* Hf(OEt)4 adsorbed on Si(100)-(2×1), with one Cl on each dimer atom, coverage 0.42 per nm², reacted: HfC8H20O4Cl2 (with Cl2 from the surface, on Si): HSE06-D3//r2SCAN+rVV10 (remark: not checked against measurements; counts from the monomer, though the vapour can be largely dimers; other products may be lower) reactive adsorption energy relative to the gas-phase molecule (negative = exothermic) -1.32 eV
* BOC(CH₃)(CHC(CH₃)(O)) on Cu(111): optB88-vdW//rev-vdW-DF2 (remark: the same calculation in rev-vdW-DF2 missed its lab check) formation energy relative to BH₃(g), H₂O(g), CH₄(g) and H₂(g) 3.99 eV
* amorphous Al2O3 with 7.2 OH per nm², reaction Hf(MeCp)2Me2 → Hf(MeCp)2Me* + Me* (Hf(MeCp)2Me2 = dimethylbis(methylcyclopentadienyl)hafnium), 2.22 nm² cell, gas at 10 Pa: transition-state theory on rev-vdW-DF2//r2SCAN+rVV10 (remark: this method missed its lab check on sticking probabilities; a lower path may exist; includes a surface proton's move; one patch of a glass that a learned potential made; the slab has a lower form; with estimated vibrations) log10 of the forward rate constant from the adsorbed state (s⁻¹) at 250 °C 0.8
* transfer of C₆H₆ from adsorbed Mo(C₆H₆) to the Mo(321) surface, leaving a Mo adatom: rev-vdW-DF2 (remark: this method missed its lab check; the barrier may be far too high, as the path may not begin at the reactant's lowest pose; DFT didn't follow the whole path) activation barrier relative to the adsorbed reactant 1.08 eV
* AlMe2Cl adsorbate on pristine Ir(111), adsorbed without dissociation, 0.98/nm²: r2SCAN+rVV10 (remark: this method missed its lab check; partly dissociated, with a bond stretched by over 18%) E_ads (vs. ½ [AlMe2Cl]2) -1.72 eV
* WCl₅ adsorbed on NH₂/NH₃-terminated AlN(0001), 3 NH₂ and 1 NH₃ per 4 top Al atoms, adsorbed without dissociation, 1.00/nm²: HSE06-D3//r2SCAN+rVV10 (remark: not checked against measurements; the slab has an unscreened polarization field; a bond of the surface opens) adsorption energy E_ads (negative = exothermic) -1.18 eV
* GaN (gallium nitride), Irᵢ defect, overall spin moment 1 μB when the defect charge is +2, 0 μB when it is +1: DD-r2SCAN + one-dimensional multiphonon theory with HSE06 coupling (remark: one charge is never the lowest (negative U); other routes probably dominate; depends on where the coupling is taken; such values missed their lab check badly, and real capture can be far faster) hole capture cross-section σp at 300 K via direct multiphonon emission, defect charge q = +1 before capture 9.8e-21 cm²
* glassy Si₄O₅N₂, one H2 molecule, deepest energy well in a single cell, centered 2.85 Å from the closest atom of the undisturbed matrix, with a closest contact of 2.72 Å between H and O: rev-vdW-DF2 on r2SCAN+rVV10 geometries (remark: not checked against measurements; a learned potential made the glass) gas insertion energy E_ins (w.r.t. the free gas, negative for binding) -0.12 eV
* HfO₂ (polar orthorhombic Pca2₁) doped with Ca on 3.12% of the cation sublattice and charge-balanced by vacancies on 1.56% of O sites, coherent with the (001) plane of the polar phase at -1% biaxial strain, in its own most stable orientation, one SQS supercell (Hf₃₁CaO₆₃): r2SCAN+rVV10 effective CN of Ca 5.9, mean bond length around Ca 2.281 Å, effective CN of Hf 6.7, mean bond length around Hf 2.121 Å, effective CN of O 3.4, mean bond length around O 2.121 Å
* Mo(N(CH3)2)2(NH3) adsorbed on Mo/N-terminated β-Mo2N(001): rev-vdW-DF2 shortest bond from adsorbate Mo to surface Mo 2.27 Å, d_min(N–Mo), adsorbate N to surface Mo 2.19 Å, maximum Mo-N bond length within the adsorbate 2.28 Å, maximum C-N bond length within the adsorbate 1.47 Å
* low-density amorphous InGaZnO₄ (5.24 g/cm³), Zn atom (bonded to 4 O at 1.88 to 2.10 Å), sample 8, generated by quenching, no defect introduced: LAK on r2SCAN geometries (remark: such values missed their lab check; a learned potential made the glass) QCC C_Q for Zn-67 27.2 MHz
* amorphous WO₃ with an OH density of 4.1 nm⁻², as a model of native W oxide, reaction [C4H12NSi]H* + MoCl5 → [C4H12NSi]MoCl4* + HCl at a full inhibitor layer of bis(dimethylamino)dimethylsilane (bound by SiMe2(NMe2)2 + 2 H* → SiC4H13N* + C2H7N; 2.0 per nm²), less one molecule per cell,, supercell area of 1.46 nm²: r2SCAN+rVV10 (remark: not checked against measurements; from a constrained structure, not a true saddle; one patch of a glass that a learned potential made) transition-state energy relative to the separated reactants 1.66 eV, activation barrier relative to the adsorbed state 3.53 eV
* clean tungsten (110) surface, NH3 adsorbed on a full inhibitor layer of acetylacetone (enol) (bound by Hacac → C5H7O2* + ½ H2; 2.7 per nm²), supercell area of 1.48 nm²: r2SCAN+rVV10 minimum interatomic distance between N of the adsorbed molecule and W of the substrate surface 2.24 Å, minimum interatomic distance between H of the adsorbed molecule and O of the substrate surface 2.01 Å, Bader net charge of the adsorbate 0.07 e
* gas-phase dissociative ionization e⁻ + As(NMe2)2 → As(NMe2)⁺ + NMe2 + 2 e⁻: CCSD(T)//ωB97X-D3(BJ) (remark: not checked against measurements) thermochemical reaction threshold ΔE(0 K) 9.17 eV
* pair of neutral O and Y atoms in vacuum, energies in the center-of-mass system, collision at zero impact parameter, lowest state found: scalar-relativistic CCSD(T) (remark: not checked against measurements) distance of closest approach at 1 eV 1.328 Å, distance of closest approach at 3 eV 1.290 Å, distance of closest approach at 10 eV 1.193 Å, distance of closest approach at 30 eV 1.042 Å, distance of closest approach at 100 eV 0.840 Å, distance of closest approach at 300 eV 0.645 Å
* the aqueous cleavage of the Si-N bond of Si(NH2)3-N(SiH3)2 (a cluster model of silicon nitride) by OH⁻, 3 further explicit waters, etchant at 1 mol/L, associative path: PBE0-D3(BJ)/SMD//B3LYP-D4 (remark: this method missed its lab check; the change with temperature is unreliable; ωB97M-V's Si-N barriers are far below those from measured etch rates) base-10 logarithm of the per-bond Eyring rate in s⁻¹ at 80 °C and an etchant concentration of 1 mol L⁻¹ 1.7
* hydroxylated (1̄11) surface of monoclinic ZrO₂, with 4.5 bridging OH groups per nm², reaction [C5H7O2]* + MoO2Cl2 → Cl* + [C5H7O2]MoO2Cl* at a full inhibitor layer of acetylacetone (enol) (bound by Hacac + OH* → C5H7O2* + H2O; 3.0 per nm²), supercell area of 1.33 nm²: r2SCAN+rVV10 (remark: not checked against measurements; an unconfirmed saddle) transition-state energy relative to the separated reactants 0.14 eV, activation barrier relative to the adsorbed state 1.01 eV
* Cl at the Ta-terminated Cu(111)/B1-TaN(111) coincidence interface, solute coverage 1 atom per 0.72 nm², 13:9 coincidence cell, 13.9° rotation, TaN strained -2.3% and -2.3%: r²SCAN (remark: this method missed its lab check; an idealized interface, with no sites tried inside the TaN; the partner has distorted; the conductor would break within itself first) free-surface minus interface segregation energy per solute atom (Rice-Wang, negative = embrittling), with the solute on the Cu fracture surface -3.31 eV, Δ(2γ_int), solute on the Cu fracture surface -0.74 J m-2
* In-doped 3C-SiC (F-43m) with 3.12% of the C sites substituted (1.5×10²¹ cm⁻³), regularly spaced neutral dopants, constrained to the pristine r2SCAN cell, no SO coupling: TASK on r2SCAN geometries (remark: not checked against measurements) VBM shift upon doping, with host-core alignment -0.287 eV, spectral weight PKm(k) of the valence band edge state 79 %, percentage contribution of indium to the valence band maximum (VBM) 1.8 %, valence band edge spin splitting (minority minus majority) 0.030 eV
* SiO₂(101) surface in the α-cristobalite phase with a silanol number of 4.9 OH/nm² (single silanols), etch step (*O)2SiF2 + PF5(g) → (*O)SiF3 + *OPF4 (PF5 breaking the Si-O back bond; once the site has reacted with 1 HF), in-plane cell area of 1.63 nm²: transition-state theory on rev-vdW-DF2//r2SCAN+rVV10 (remark: r2SCAN+rVV10 missed its lab check on barriers; a barrierless path may exist) log10 of the reaction rate per free site in s⁻¹ from the gas phase at 1 Torr and 25 °C -23.9, log10 of the reaction rate per free site in s⁻¹ from the gas phase at 1 Torr and 250 °C -14.1, log10 of the reaction rate per free site in s⁻¹ from the gas phase at 1 Torr and 600 °C -8.7, base-10 logarithm of the first-order rate constant in s⁻¹ for reaction of the adsorbed reactant at 25 °C -16.6, base-10 logarithm of the first-order rate constant in s⁻¹ for reaction of the adsorbed reactant at 250 °C -5.5, base-10 logarithm of the first-order rate constant in s⁻¹ for reaction of the adsorbed reactant at 600 °C 0.4
* Al3Sc in Pm-3m, randomly placed interstitial C atoms, 2.9 per 100 lattice sites, atoms at rest, averaged over directions: LDA + Kubo-Greenwood on PBEsol geometries (remark: not checked against measurements) residual (zero-temperature) resistivity 30.6 μΩ·cm, specific residual resistivity of the defects ρ0/c 11 μΩ cm per % of sites
* RuH₂(PF₃)₂⁺(g) dissociating from its rearranged geometry to RuH(PF₃)₂⁺(g) and H(g): ωB97M-V//ωB97X-D3(BJ) (remark: not checked against measurements) ΔE_diss(0 K) 1.94 eV
* extra Li atom in hydrogenated amorphous silicon carbide (SiC:H) with 42% H, charge state q = +1, lowest-energy site per supercell, averaged over supercells: r²SCAN (remark: the glass is a bond-switching model) net magnetic moment (spin) 0 μB
* Hf₀.₅Zr₀.₅O₂ (polar orthorhombic Pca2₁) doped with Sc on 6.25% of the cation sublattice and charge-balanced by vacancies on 1.56% of O sites, (111) layer biaxially strained by -1%, one Hf₁₅Zr₁₅Sc₂O₆₃ quasirandom cell, no configurational averaging: r2SCAN+rVV10 volume per cation site 33.13 Å3, average anion off-centering along the polar direction, relative to the fluorite sites 0.278 Å, σin-plane, mean (+ tensile, − compressive) -3.9 GPa